First-principles data

DFT-r2SCAN predicts that GaFe14V [Cmmm] has a magnetization M of 2.1 Bohr magnetons per atom.
DFT-r2SCAN gives MnTi6As2 [P-62m] a magnetization M of 0.4 Bohr magnetons per atom.
DFT-r2SCAN gives PaPd2Ba3O9 [P-3m1] a magnetization M of 0.0 Bohr magnetons per atom.
r2SCAN+rVV10 predicts that C16H12CoN2O6 [P2_1/c] has a magnetization M of 0.1 Bohr magnetons per atom.